First-principles data

With transition-state theory on optB88-vdW//r2SCAN+rVV10 (no better than guessing on published processes), we obtain for the initial uptake of MoCl5 after the inhibitor bis(dimethylamino)dimethylsilane (100 Pa; a layer with a one-molecule gap in each cell wherever it stays) on a-WO$_3$ vs. a-SiO$_2$ substrate pair (the former modeling W native oxide with 4.1 OH/nm², the latter with 4.1 OH/nm²) (gas-phase precursor at a pressure of 10 Pa) (remark: r2SCAN+rVV10 missed its lab check on sticking probabilities; first steps on ideal surfaces, not a film's selectivity; one patch of a glass that a learned potential made; the slab has a lower form; this approach missed its lab check on selectivity; uptake on oxidised W is rough) a log10 of the uptake rate on oxidised W over that on SiO2 (250 °C) of 4.1.